{"formula": "Rb₂Cu(CO₃)₂", "sg": "C2/m", "xc": "r2SCAN", "distance to the next valence band of its spin [eV]": 0.20}
{"formula": "C8H10MnN4O6", "sg": "P21/c", "xc": "r²SCAN+rVV10", "distance to the next valence band of its spin [eV]": 0.12}
{"formula": "BaCeAgSe₃", "sg": "Cmcm", "xc": "r²SCAN+rVV10", "distance to the next valence band of its spin [eV]": 0.00, "distance to the valence top of the other spin [eV]": 1.07}
{"formula": "Rb₃Tm₂PuS₆", "sg": "C2/m", "xc": "r²SCAN+rVV10", "distance to the next valence band of its spin [eV]": 0.00, "distance to the valence top of the other spin [eV]": 1.42}
{"formula": "GaMoO₄", "sg": "I4₁md", "xc": "r²SCAN+U", "distance to the next valence band of its spin [eV]": 0.47}
{"formula": "CsVHP₃O₁₀", "sg": "C2/c", "xc": "r²SCAN+U", "distance to the next valence band of its spin [eV]": 0.11}
{"formula": "NaAg2SnCl8", "sg": "P2/m", "xc": "r²SCAN+rVV10", "distance to the next valence band of its spin [eV]": 0.06}
{"formula": "LiGdNiPb", "sg": "F4̄3m", "xc": "r2SCAN", "distance to the next valence band of its spin [eV]": 0.00}
{"formula": "Tl₂Cu₃(SeO₃)₆", "sg": "P1̄", "xc": "r2SCAN", "distance to the next valence band of its spin [eV]": 0.01}
{"formula": "CuZn₃O(PO₄)₂", "sg": "C2/m", "xc": "r2SCAN", "distance to the next valence band of its spin [eV]": 0.00}
{"formula": "CaCr₂(P₂O₇)₂", "sg": "P1", "xc": "r²SCAN+U", "distance to the next valence band of its spin [eV]": 0.18}
{"formula": "SrRuF₅", "sg": "C2/c", "xc": "r2SCAN", "distance to the next valence band of its spin [eV]": 0.37}